compound & space group & case & theory & remark & result \\
\hline
SrPdCdGa2 & P4/nmm & - & rSCAN & doubtful: the k-mesh, or the interpolation on it, may be too coarse & average DOS within approximately ±0.2 eV of the Fermi level 0.467 states/eV per atom \\
MoW & #123 & - & PET-OMat-S (machine-learned potential) & - & V/N 16.3 Å3/atom \\
NiClI & - & freestanding sheet & PBE+U & doubtful & electron affinity (EA) 3.58 eV \\
BiSbSe3 & #12 & - & HSEsol & doubtful: the step to a band edge, which was taken from another method's bands, may not hold here & theoretical bandgap 0.47 eV \\